Simulation summary

Within r²SCAN, orthorhombic ScTi3S6 in Cmc2_1 (remark: the magnetic order is undecided) is found to have a magnetic moment per atom of 0.00 Bohr magnetons per atom.
Within r2SCAN+U, monoclinic Nd2FeAlO6 in P2_1/c (remark: 4f moments left out) is found to have a magnetic moment per atom of 0.00 Bohr magnetons per atom.
Within r²SCAN, rhombohedral K4BeP2 in R-3m is found to have a magnetic moment per atom of 0.00 Bohr magnetons per atom.
monoclinic Ti2O2F in C2/c was studied in r²SCAN, where its magnetic moment per atom equals 0.00 Bohr magnetons per atom.
Within r2SCAN+D4, monoclinic PtI8 in C2/m is found to have a magnetic moment per atom of 0.00 Bohr magnetons per atom.
Within r2SCAN+U+rVV10, monoclinic Pb3FeAs8O24 in C2/m (remark: the magnetic order is undecided) is found to have a magnetic moment per atom of 0.11 Bohr magnetons per atom.
Within r²SCAN, orthorhombic K4Ta3O8(OH)2 in Amm2 is found to have a magnetic moment per atom of 0.00 Bohr magnetons per atom.
orthorhombic Na2PdH3 in Cmmm was studied in HSE06, where its magnetic moment per atom equals 0.00 Bohr magnetons per atom.
Within r2SCAN+U, tetragonal LiMgVF6 in P4_2nm (remark: the magnetic order is undecided) is found to have a magnetic moment per atom of 0.22 Bohr magnetons per atom.
TiMnCo2C in P4/mmm was studied in r²SCAN, where its magnetic moment per atom equals 1.27 Bohr magnetons per atom.
rhombohedral BiFe(BO3)2 in R-3 was studied in r2SCAN+U, where its magnetic moment per atom equals 0.00 Bohr magnetons per atom.
trigonal BaCd(SO4)2 in P-3 was studied in HSE06, where its magnetic moment per atom equals 0.00 Bohr magnetons per atom.
Within LAK, orthorhombic Sr2BeP2 in Ibam is found to have a magnetic moment per atom of 0.00 Bohr magnetons per atom.
Within HSEsol, Cd2GeSe4 in I-4 is found to have a magnetic moment per atom of 0.00 Bohr magnetons per atom.
Ba2OCl2 in Ibam was studied in r2SCAN+rVV10, where its magnetic moment per atom equals 0.00 Bohr magnetons per atom.
trigonal CuI in P3m1 was studied in r2SCAN+rVV10, where its magnetic moment per atom equals 0.00 Bohr magnetons per atom.
tetragonal NbVF6 in I4/mmm was studied in r2SCAN+U, where its magnetic moment per atom equals 0.00 Bohr magnetons per atom.
CsBrF4 in I4/mcm was studied in HSE06, where its magnetic moment per atom equals 0.00 Bohr magnetons per atom.
PbTa3S6 in P63/mcm was studied in r²SCAN, where its magnetic moment per atom equals 0.00 Bohr magnetons per atom.
cubic Li3CuSiSe4 in P-43m was studied in HSE06, where its magnetic moment per atom equals 0.00 Bohr magnetons per atom.
monoclinic KRuO2 in C2/m was studied in r2SCAN+rVV10 (remark: the magnetic order is undecided), where its magnetic moment per atom equals 0.25 Bohr magnetons per atom.
monoclinic AuSbTe in C2/m was studied in r2SCAN+rVV10, where its magnetic moment per atom equals 0.00 Bohr magnetons per atom.
Within r2SCANh, hexagonal La3CuSiS7 in P6_3 is found to have a magnetic moment per atom of 0.00 Bohr magnetons per atom.
tetragonal Cr3Ir4O14 in P4_2/mnm was studied in r2SCAN+U, where its magnetic moment per atom equals 0.00 Bohr magnetons per atom.